Computed values

Within r2SCAN+rVV10, ZrVSe4 in No. 12 is found to have an EFG tensor eigenvalue V_zz for Zr of -4.42 ×10²¹ V/m², an asymmetry parameter of the electric field gradient at Zr of 0.73, a Zr quadrupolar coupling magnitude of 18.8 MHz, a highest pure quadrupole resonance frequency of zirconium of 5.20 MHz, an EFG tensor eigenvalue V_zz for V of -2.61 ×10²¹ V/m² and an asymmetry parameter of the electric field gradient at V of 0.55.

Within r2SCAN, Sc4MgRh5 in P4/mmm is found to have an EFG tensor eigenvalue V_zz for Mg of -0.07 ×10²¹ V/m², an asymmetry parameter of the electric field gradient at Mg of 0.00, a Mg quadrupolar coupling magnitude of 0.336 MHz and a highest pure quadrupole resonance frequency of magnesium of 0.101 MHz.

Within r2SCAN, Ra3CdSi2O8 in No. 164 is found to have an EFG tensor eigenvalue V_zz for Cd of -2.03 ×10²¹ V/m², an asymmetry parameter of the electric field gradient at Cd of 0.00, an EFG tensor eigenvalue V_zz for Si of -2.48 ×10²¹ V/m² and an asymmetry parameter of the electric field gradient at Si of 0.00.

Within r2SCAN, ZrTiCr4 in No. 164 is found to have an EFG tensor eigenvalue V_zz for Zr of 0.64 ×10²¹ V/m², an asymmetry parameter of the electric field gradient at Zr of 0.58, a Zr quadrupolar coupling magnitude of 2.73 MHz, a highest pure quadrupole resonance frequency of zirconium of 0.775 MHz, an EFG tensor eigenvalue V_zz for Ti of 0.25 ×10²¹ V/m² and an asymmetry parameter of the electric field gradient at Ti of 0.41.

Within r2SCAN, BaMg2NiZn in No. 123 is found to have an EFG tensor eigenvalue V_zz for Ba of 0.52 ×10²¹ V/m², an asymmetry parameter of the electric field gradient at Ba of 0.00, a Ba quadrupolar coupling magnitude of 2.96 MHz, a highest pure quadrupole resonance frequency of barium of 1.48 MHz, an EFG tensor eigenvalue V_zz for Mg of -3.33 ×10²¹ V/m² and an asymmetry parameter of the electric field gradient at Mg of 0.28.

EuCd2P2 in No. 164 was studied in r2SCAN, where its EFG tensor eigenvalue V_zz for P equals -0.45 ×10²¹ V/m² and its asymmetry parameter of the electric field gradient at P equals 0.00.

Ba2AlSb2 in No. 72 was studied in r2SCAN+rVV10, where its EFG tensor eigenvalue V_zz for Ba equals -2.32 ×10²¹ V/m², its asymmetry parameter of the electric field gradient at Ba equals 0.94, its Ba quadrupolar coupling magnitude equals 13.3 MHz, its highest pure quadrupole resonance frequency of barium equals 7.54 MHz, its EFG tensor eigenvalue V_zz for Al equals 0.07 ×10²¹ V/m² and its asymmetry parameter of the electric field gradient at Al equals 0.99.

Co8Ge in I4/mmm was studied in r2SCAN, where its EFG tensor eigenvalue V_zz for Ge equals -0.31 ×10²¹ V/m², its asymmetry parameter of the electric field gradient at Ge equals 0.00, its Ge quadrupolar coupling magnitude equals 1.49 MHz and its highest pure quadrupole resonance frequency of germanium equals 0.248 MHz.

Within r2SCAN+rVV10, C2H6N4O4PRb in No. 43 is found to have an EFG tensor eigenvalue V_zz for Rb of -2.65 ×10²¹ V/m², an asymmetry parameter of the electric field gradient at Rb of 0.46, a Rb quadrupolar coupling magnitude of 8.56 MHz, a highest pure quadrupole resonance frequency of rubidium of 4.43 MHz, an EFG tensor eigenvalue V_zz for C of 2.88 ×10²¹ V/m² and an asymmetry parameter of the electric field gradient at C of 0.27.

LiUCl5 in No. 15 was studied in r2SCAN+U, where its EFG tensor eigenvalue V_zz for Li equals -0.011 ×10²¹ V/m², its asymmetry parameter of the electric field gradient at Li equals 0.76, its Li quadrupolar coupling magnitude equals 0.010 MHz and its highest pure quadrupole resonance frequency of lithium equals 0.006 MHz.

CeCdTl in No. 194 was studied in r2SCAN, where its EFG tensor eigenvalue V_zz for Cd equals 8.96 ×10²¹ V/m², its asymmetry parameter of the electric field gradient at Cd equals 0.02, its EFG tensor eigenvalue V_zz for Tl equals 12.6 ×10²¹ V/m² and its asymmetry parameter of the electric field gradient at Tl equals 0.00.

Within r2SCAN+U+rVV10, Cr3SBr4Cl3 in No. 156 is found to have an EFG tensor eigenvalue V_zz for Cr of -0.86 ×10²¹ V/m², an asymmetry parameter of the electric field gradient at Cr of 0.06, a Cr quadrupolar coupling magnitude of 3.12 MHz, a highest pure quadrupole resonance frequency of chromium of 1.56 MHz, an EFG tensor eigenvalue V_zz for S of -3.91 ×10²¹ V/m² and an asymmetry parameter of the electric field gradient at S of 0.00.